Calculated properties

DFT-HSE06 predicts that interstitial H near the interface of SiO2 on Si0.75Ge0.25(110) strained to Si (0.3 Å into the Si0.75Ge0.25 from interface 1, bonded to 2 Si at charge +1, bonded to 1 Si at charge -1) (remark: one site in one model; a metastable level; its rebonding leaves an atom further out short of a bond; this method missed its lab check; includes rebonding) has a mass-weighted displacement ΔQ between the charge states (+1/0) of 5.7 amu^½ Å. DFT-HSE06 gives N_O near the a-HfO$_{2}$/a-InGa$_{3}$Zn$_{2}$O$_{8}$ interface (site with 2 Ga and 1 Hf neighbors in amorphous InGa$_{3}$Zn$_{2}$O$_{8}$, 1.5 Å away from interface 1) (remark: one site in one model; the glass itself may hold the carrier; includes a wider rearrangement of the stack; not converged with the cell's size; this method missed its lab check; includes rebonding) a mass-weighted displacement ΔQ between the charge states (+1/-1) of 35.0 amu^½ Å. DFT-HSE06 predicts that $\mathrm{O_{i}}$ in cubic Y$_{2}$O$_{3}$ (M$_{tot}$ = 1 μ_B at q = -1, M$_{tot}$ = 0 μ_B at q = -2) (remark: one charge is never the lowest (negative U)) has a mass-weighted displacement ΔQ between the charge states (-1/-2) of 3.20 amu^½ Å and a largest displacement of an atom between the charge states (-1/-2) of 0.18 Å. DFT-HSE06 gives In_Hf near the a-HfO$_{2}$/a-InGaZnO$_{4}$ interface (d = 2.1 Å from interface 1 into a-HfO$_{2}$, local coordination 7 × O) (remark: one site in one model; a metastable level; involves a charge at which the stack's own anions bond to each other; this method missed its lab check; includes rebonding) a mass-weighted displacement ΔQ between the charge states (+1/0) of 14.5 amu^½ Å. DFT-HSE06 gives Si on Hf's site near the interface of Hf0.5Zr0.5O2/SiO2 on Si(001) (0.8 Å into the amorphous SiO2 from interface 2, the first interface of SiO2 with Hf0.5Zr0.5O2, at a site bonded to 5 O) (remark: one site in one model; a metastable level; this method missed its lab check; includes rebonding) a mass-weighted displacement ΔQ between the charge states (-1/-2) of 12.9 amu^½ Å. DFT-HSE06 predicts that O interstitial close to the Si(110)/SiO$_{2}$ interface (depth of 4.8 Å in amorphous SiO$_{2}$ from interface 1, 2 Si neighbor(s) in charge state 0, 2 Si neighbor(s) in charge state -2) (remark: one site in one model; the defect moves or rebonds away from this site; not converged with the cell's size; its depth differs with its charge; this method missed its lab check; includes rebonding) has a mass-weighted displacement ΔQ between the charge states (0/-2) of 22.9 amu^½ Å. DD-r2SCAN predicts that Zr on Ga's site next to a vacancy of O in beta-Ga2O3 (C2/m) (on the Ga site with 6 O neighbours at a mean 2.00 Å and the O site with 3 Ga neighbours at a mean 1.87 Å, net spin 0 μB at charge +1 and 1 μB at charge 0) (remark: the pair isn't bound at some charges) has a mass-weighted displacement ΔQ between the charge states (+1/0) of 4.21 amu^½ Å and a largest displacement of an atom between the charge states (+1/0) of 0.34 Å. HISS gives the ($\mathrm{C_{i}}$ + $\mathrm{Zn_{Si}}$) complex in diamond cubic Si (total magnetization (μB): 0 for q = 0, 1 for q = -1, metastable minimum for q = 0) (remark: the same atoms are lower as another defect) a mass-weighted displacement ΔQ between the charge states (0/-1) of 0.81 amu^½ Å and a largest displacement of an atom between the charge states (0/-1) of 0.11 Å. HISS predicts that the ($\mathrm{V_{Ga}}$ + $\mathrm{Zn_{Ga}}$) complex in zinc-blende GaAs (F$\bar{4}$3m) (M$_{tot}$ = 0 μ_B at q = -2, M$_{tot}$ = 1 μ_B at q = -3) (remark: the same atoms are lower as another defect; the spin is unsure; the pair isn't bound at some charges) has a mass-weighted displacement ΔQ between the charge states (-2/-3) of 10.70 amu^½ Å and a largest displacement of an atom between the charge states (-2/-3) of 0.97 Å. HISS predicts that P on Al's site in wurtzite AlN (P63mc) (net spin 1 μB at charge -3 and 0 μB at charge -4) (remark: one charge is never the lowest (negative U); an unsure charge correction) has a mass-weighted displacement ΔQ between the charge states (-3/-4) of 1.48 amu^½ Å and a largest displacement of an atom between the charge states (-3/-4) of 0.21 Å. DD-r2SCAN gives Os on Sn's site in rutile SnO2 (P42/mnm) (net spin 1 μB at charge +3 and 0 μB at charge +2) a mass-weighted displacement ΔQ between the charge states (+3/+2) of 2.10 amu^½ Å and a largest displacement of an atom between the charge states (+3/+2) of 0.08 Å. DFT-HSE06 gives near-interfacial V_O in an amorphous Y$_{2}$O$_{3}$/SiO$_{2}$ bilayer, both layers amorphous (d = 4.3 Å from interface 1 into a-SiO$_{2}$, local coordination 2 × Si) (remark: one site in one model; a metastable level; not converged with the cell's size; this method missed its lab check; includes rebonding) a mass-weighted displacement ΔQ between the charge states (+2/+1) of 7.5 amu^½ Å. DD-r2SCAN predicts that Tc on Al's site in α-Al2O3 (R-3c) (net spin 3 μB at charge +1 and 2 μB at charge 0) has a mass-weighted displacement ΔQ between the charge states (+1/0) of 0.94 amu^½ Å and a largest displacement of an atom between the charge states (+1/0) of 0.08 Å. HISS predicts that $\mathrm{Au_{Si}}$ in zinc-blende SiGe (F$\bar{4}$3m) (atomically ordered alloy, net magnetization 1 μB/cell (q = 0), 0 μB/cell (q = -1)) (remark: the spin is unsure) has a mass-weighted displacement ΔQ between the charge states (0/-1) of 2.49 amu^½ Å and a largest displacement of an atom between the charge states (0/-1) of 0.11 Å. HISS gives Si on Hf's site in HfO2 (Pca21) (net spin 1 μB at charge -1 and 0 μB at charge -2) a mass-weighted displacement ΔQ between the charge states (-1/-2) of 2.47 amu^½ Å and a largest displacement of an atom between the charge states (-1/-2) of 0.17 Å. HISS predicts that $\mathrm{Cu_{Zn}}$ in zinc-blende ZnS (F$\bar{4}$3m) (M$_{tot}$ = 1 μ_B at q = 0, M$_{tot}$ = 0 μ_B at q = -1) has a mass-weighted displacement ΔQ between the charge states (0/-1) of 1.69 amu^½ Å and a largest displacement of an atom between the charge states (0/-1) of 0.08 Å. DFT-HSE06 predicts that Ag on Ge's site in rutile GeO2 (P42/mnm) (net spin 2 μB at charge -1 and 1 μB at charge -2) has a mass-weighted displacement ΔQ between the charge states (-1/-2) of 1.23 amu^½ Å and a largest displacement of an atom between the charge states (-1/-2) of 0.13 Å. DD-r2SCAN gives $\mathrm{Au_{Mg}}$ in rock-salt MgO (M$_{tot}$ = 0 μ_B at q = +3, M$_{tot}$ = 1 μ_B at q = +2) a mass-weighted displacement ΔQ between the charge states (+3/+2) of 1.59 amu^½ Å and a largest displacement of an atom between the charge states (+3/+2) of 0.23 Å. DFT-HSE06 gives near-interfacial V_N in an amorphous Al$_{2}$O$_{3}$/Si$_{3}$N$_{4}$ bilayer, both layers amorphous (d = 4.1 Å from interface 2 into a-Si$_{3}$N$_{4}$, local coordination 2 × Si) (remark: one site in one model; the glass itself may hold the carrier; its rebonding leaves an atom further out short of a bond; not converged with the cell's size; this method missed its lab check; includes rebonding) a mass-weighted displacement ΔQ between the charge states (+3/+1) of 6.0 amu^½ Å. DD-r2SCAN gives the ($\mathrm{Mg_{Si}}$ + $\mathrm{Hf_{Si}}$) complex in beta-Si$_{3}$N$_{4}$ (M$_{tot}$ = 0 μ_B at q = 0, M$_{tot}$ = 1 μ_B at q = -1) a mass-weighted displacement ΔQ between the charge states (0/-1) of 4.40 amu^½ Å and a largest displacement of an atom between the charge states (0/-1) of 0.87 Å. DFT-HSE06 gives N_O near the a-SiO$_{2}$/a-InGaZnO$_{4}$ interface (a-SiO$_{2}$ side, 0.3 Å from interface 1, local coordination 1 In + 1 Si + 1 Zn) (remark: one site in one model; a metastable level; a nearby site is lower; a lower state of another sort isn't counted; includes a wider rearrangement of the stack; not converged with the cell's size; an unsure charge correction; its depth differs with its charge; this method missed its lab check; includes rebonding) a mass-weighted displacement ΔQ between the charge states (+4/+3) of 28.5 amu^½ Å. DD-r2SCAN predicts that the ($\mathrm{H_{i}}$ + $\mathrm{In_{Zn}}$) complex in wurtzite ZnO (total magnetization (μB): 1 for q = +1, 0 for q = 0, metastable minimum for q = +1) (remark: one charge is never the lowest (negative U); the pair isn't bound at some charges) has a mass-weighted displacement ΔQ between the charge states (+1/0) of 2.74 amu^½ Å and a largest displacement of an atom between the charge states (+1/0) of 0.29 Å. DD-r2SCAN predicts that Se on O's site in monoclinic ZrO2 (P21/c) (on the O site with 4 Zr neighbours at a mean 2.21 Å, net spin 0 μB at charge +6 and 1 μB at charge +5, in a metastable form at charge +6) (remark: it has rearranged away from the named sites; one charge is never the lowest (negative U); an unsure charge correction) has a mass-weighted displacement ΔQ between the charge states (+6/+5) of 8.73 amu^½ Å and a largest displacement of an atom between the charge states (+6/+5) of 0.71 Å. DFT-HSE06 gives $\mathrm{Mn_{Al}}$ in rhombohedral AlLaO$_{3}$ (R$\bar{3}$c) (M$_{tot}$ = 3 μ_B at q = +1, M$_{tot}$ = 4 μ_B at q = 0) a mass-weighted displacement ΔQ between the charge states (+1/0) of 3.02 amu^½ Å and a largest displacement of an atom between the charge states (+1/0) of 0.19 Å. DFT-HSE06 predicts that the ($\mathrm{N_{i}}$ + $\mathrm{Ge_{Ga}}$) complex in α-GaN (M$_{tot}$ = 2 μ_B at q = +2, M$_{tot}$ = 1 μ_B at q = +1) (remark: the pair isn't bound at some charges) has a mass-weighted displacement ΔQ between the charge states (+2/+1) of 1.91 amu^½ Å and a largest displacement of an atom between the charge states (+2/+1) of 0.10 Å. DFT-r2SCAN predicts that $\mathrm{Sc_{Ti}}$ in anatase TiO$_{2}$ (I4$_{1}$/amd) (M$_{tot}$ = 0 μ_B at q = +1, M$_{tot}$ = 1 μ_B at q = 0) (remark: the same atoms are lower as another defect; the spin is unsure; may be a broken-symmetry spin state) has a mass-weighted displacement ΔQ between the charge states (+1/0) of 2.10 amu^½ Å and a largest displacement of an atom between the charge states (+1/0) of 0.16 Å. DFT-HSE06 predicts that $\mathrm{Al_{Sc}}$ in cubic Sc$_{2}$O$_{3}$ (on Sc bonded to 6 O at 2.12 Å on average, magnetization 0 μB per cell at charge 0 and 1 μB per cell at charge -1) has a mass-weighted displacement ΔQ between the charge states (0/-1) of 2.05 amu^½ Å and a largest displacement of an atom between the charge states (0/-1) of 0.14 Å. DFT-r2SCAN predicts that F on O's site next to S on O's site in α-quartz SiO2 (P3221) (net spin 1 μB at charge 0 and 0 μB at charge -1, in a metastable form at charge 0) (remark: it has rearranged away from the named sites; one charge is never the lowest (negative U)) has a mass-weighted displacement ΔQ between the charge states (0/-1) of 8.93 amu^½ Å and a largest displacement of an atom between the charge states (0/-1) of 0.73 Å. DFT-HSE06 predicts that Ge_In near the a-HfO$_{2}$/a-In$_{3}$GaZn$_{2}$O$_{8}$ interface (d = 0.7 Å from interface 2 into a-In$_{3}$GaZn$_{2}$O$_{8}$, local coordination 6 × O) (remark: one site in one model; one charge is only metastable; this method missed its lab check; includes rebonding) has a mass-weighted displacement ΔQ between the charge states (+1/-1) of 17.1 amu^½ Å. DFT-HSE06 predicts that the ($\mathrm{Mg_{Si}}$ + $\mathrm{Mg_{Si}}$) complex in 4H-SiC (hexagonal and quasi-cubic Si sites, net spin 3 μB at charge -1 and 2 μB at charge -2, metastable configuration at charge -2) (remark: the spin is unsure; the pair isn't bound at some charges) has a mass-weighted displacement ΔQ between the charge states (-1/-2) of 0.79 amu^½ Å and a largest displacement of an atom between the charge states (-1/-2) of 0.09 Å. DD-r2SCAN gives $\mathrm{Ta_{Hf}}$ in ZrHfO$_{4}$ (Pc) (M$_{tot}$ = 1 μ_B at q = -2, M$_{tot}$ = 0 μ_B at q = -3) (remark: one charge is never the lowest (negative U)) a mass-weighted displacement ΔQ between the charge states (-2/-3) of 8.31 amu^½ Å and a largest displacement of an atom between the charge states (-2/-3) of 0.51 Å. DFT-HSE06 gives interstitial O near the a-Al$_{2}$O$_{3}$/a-InGaZnO$_{4}$ interface (depth of 4.4 Å in amorphous InGaZnO$_{4}$ from interface 1, 2 O neighbor(s) in charge state +2, 2 Ga and 1 Zn neighbor(s) in charge state -2) (remark: one site in one model; a metastable level; the glass itself may hold the carrier; the defect moves or rebonds away from this site; not converged with the cell's size; this method missed its lab check; includes rebonding) a mass-weighted displacement ΔQ between the charge states (0/-1) of 7.9 amu^½ Å.